| crystal | case | functional | remark | nuclear quadrupole coupling constant C_Q of ¹⁷O [MHz] |
|---|---|---|---|---|
| amorphous InGaZnO4 | O atom (bonded to 3 In; to 3 In and 1 Ga without the defect; 3.06 Å from the defect) at an O vacancy (charge +2; the missing O was bonded to 1 In, 1 Ga and 1 Zn; nearest metals Ga at 2.3 Å, In at 2.5 Å, Zn at 2.7 Å, Ga at 2.7 Å and Ga at 3.2 Å) | HSE06 on r2SCAN geometries | such values missed their lab check; a learned potential made the glass | 3.79 |